1. SnSSe (C2/m), uniaxial strain ε = +1% along [010]: PBE+D3(BJ) (remark: doubtful) harmonic mean of the directional hole effective masses 0.739 m_0